Simulation summary

We ran rev-vdW-DF2//r²SCAN+rVV10 on the reaction [C2H5O]* + HfCl4 → Cl* + [C2H5O]HfCl3* at a full inhibitor layer of ethanol (bound by EtOH → C2H5O* + ½ H2; 5.7 per nm²), less one molecule per cell, on clean (0001) facet of Ru (1.57 nm² surface unit cell) (remark: not checked against measurements; an unconfirmed saddle) and found that its ΔE‡ relative to the separated reactants is -2.42 eV.
When an O atom (bonded to 3 In and 1 Zn at 2.03 to 2.55 Å) in a-InGaZnO (In:Ga:Zn = 3:1:2) (no defects, quench #1) is calculated with r²SCAN (remark: such values missed their lab check; a learned potential made the glass), the ¹⁷O quadrupolar coupling constant C_Q is 1.61 MHz and the electric-field-gradient (EFG) asymmetry η is 0.81.